First-principles data

At the hybrid DFT (HSE06) level, AgBa4LiC2O10 in I-42m shows a calculated lowest direct band-gap energy E_dir of 3.398 eV, a polycrystalline shear modulus in the Voigt-Reuss-Hill approximation of 29.29 GPa, a polycrystalline Young's modulus (Hill) of 76.99 GPa, a C11 of 138.9 GPa, a C12 of 38.89 GPa and a C13 of 41.72 GPa.
According to DFT-PBEsol, LaPtAsO6 in P312 (on the lattice of LaPtSbO6) has a calculated lowest direct band-gap energy E_dir of 2.115 eV.